DFT results

r2SCAN run on Ag2BaLi4 in #136 finished: heat of formation = -0.14 eV per atom
r²SCAN+U run on WFeMg2O6 in #1 finished: Fe spin moment magnitude (with SOC) = 3.36 Bohr magnetons